Crystal & Space group & Case & Method & Surface energy [J m⁻²] \\
\hline
diopside (calcium magnesium disilicate) & C2/c & (010) surface & r2SCAN & 1.12 \\
Hg$_{4}$Se$_{3}$S & P3$_{2}$21 & (01-11) surface & r2SCAN+rVV10 & 0.39 \\
CdZn4Te5 & I-4m2 & (001) surface & r2SCAN+rVV10 & 0.53 \\
Fe$_{2}$CoAl & F-43m & (331) surface & r2SCAN & 2.38 \\
Ag$_{2}$GaTe$_{3}$ & Cc & (111) surface & r2SCAN+rVV10 & 0.42 \\
Pm$_{3}$Er & P6$_{3}$/mmc & (0001) surface & PBEsol & 1.00 \\
Cd$_{5}$TeS$_{4}$ & I-4 & (312) surface & r2SCAN & 0.41 \\
SrCaZn & P4/nmm & (105) surface & r2SCAN & 0.56 \\
La$_{12}$Ni$_{6}$Zn & Im-3 & (211) surface, spin-unpolarized & r2SCAN & 0.86 \\
BaZn$_{2}$O$_{3}$ & Cmc2$_{1}$ & (010) surface & r2SCAN+rVV10 & 0.88 \\
CaNiZn & P-62m & (10-11) surface, spin-unpolarized & r2SCAN & 0.96 \\
K2ThS3 & C2/m & (131) surface & r2SCAN+rVV10 & 0.50 \\
ternary skutterudite Ge$_{3}$Ir$_{2}$S$_{3}$ & - & (31-42) surface & r2SCAN & 1.31 \\
C14 TiZn$_{2}$ & - & (21-30) surface & r2SCAN & 1.83 \\
ZrW$_{4}$O$_{12}$ & P2$_{1}$/c & (010) surface & r2SCAN+rVV10 & 1.11 \\
orthorhombic perovskite scandium chromite & - & (121) surface & r2SCAN & 1.65 \\
Cs$_{2}$GeSe$_{3}$ & C2/m & (11-2) surface & r2SCAN+rVV10 & 0.27 \\
ZnAl$_{5}$O$_{8}$ & F-43m & (211) surface & PBEsol & 0.34 \\
Mn$_{2}$Co$_{3}$Si & Cmmm & (132) surface & r2SCAN & 2.34 \\
gallium(III) antimonide & - & (311) surface & r2SCAN & 0.64 \\
Hf$_{2}$O & Pnnm & (111) surface & r2SCAN & 1.89 \\
perovskite holmium orthochromite & - & (001) surface & r2SCAN & 1.88 \\
Mo3N2 & C2/m & (001) surface & r2SCAN & 2.13 \\
ScRhGa$_{3}$ & Pm-3m & (110) surface & r2SCAN & 1.25 \\